Computed values

We ran PBEsol+DMFT on intermetallic NbCu3 (P63/mmc, No. 194) and found that its largest lasting moment of a d shell in the paramagnet is 0.365 μB, its largest instantaneous moment of a d shell is 1.836 μB and its mass enhancement of the quasiparticles is 1.185.

We ran vdW-DF3-opt1 on MgZn3Se2Te2 (Amm2) and found that its formation energy is -0.63 eV per atom.

We ran SevenNet-0 (machine-learned potential) on AlGaCu2OSe3 (P1, No. 1) and found that its lowest optical phonon at the zone centre (negative if imaginary) is 38.77 cm⁻¹.

When intermetallic Hg3Zn2Al (Cmmm, No. 65) is calculated with vdW-DF-C09 (remark: doubtful: it relaxed to a cell whose proportions differ from the given one's by over 8%), the volume is 17.8 Å³ per atom.